Calculated properties

formula; symmetry; theory; lowest Γ-point phonon frequency excluding acoustic modes (imaginary reported as negative) [cm^-1]
AlNiPdTi; F4̄3m, no. 216; PBEsol; 85.72